r2SCAN+rVV10 run on Pt(MeCp)Me3 adsorbed on hydroxylated bixbyite In2O3(111), with 3.4 bridging OH per nm², coverage 0.56 per nm², intact finished: shortest nonbonded C···In distance between adsorbate C and surface In = 3.11 Å, largest-magnitude change in Pt-C bond length on adsorption (signed) = 0.031 Å, maximum change in C–C bond length upon adsorption = 0.012 Å